Σ41 (540)[001] symmetric tilt grain boundary in rock-salt TiN; r2SCAN (remark: not checked against measurements); work of separation of the perfect crystal along the grain boundary planes 5.46 J/m^2
(22-43)[1-100] STGB in hcp Re; r2SCAN (remark: not checked against measurements); work of separation of the perfect crystal along the grain boundary planes 7.41 J/m^2
the (31-43) twin boundary in WC-type TaN; r2SCAN (remark: not checked against measurements); work of separation of the perfect crystal along the grain boundary planes 6.88 J/m^2
Σ99(557)[1-10] symmetric tilt GB in fcc Au; r2SCAN (remark: not checked against measurements); work of separation of the perfect crystal along the grain boundary planes 1.86 J/m^2
Σ13 (320)[001] symmetric tilt grain boundary in β-Sn; r2SCAN (remark: not checked against measurements); work of separation of the perfect crystal along the grain boundary planes 1.05 J/m^2
Σ9 (111)/(-1-15)[1-10] asymmetric tilt grain boundary in bcc Ta; r2SCAN (remark: not checked against measurements); work of separation of the perfect crystal along the grain boundary planes 5.83 J/m^2
(101)[010] symmetric tilt grain boundary in θ-CuAl2; r2SCAN (remark: not checked against measurements); work of separation of the perfect crystal along the grain boundary planes 2.44 J/m^2
Σ99 (557)[1-10] symmetric tilt grain boundary in diamond-cubic Ge; r2SCAN (remark: not checked against measurements); work of separation of the perfect crystal along the grain boundary planes 2.34 J/m^2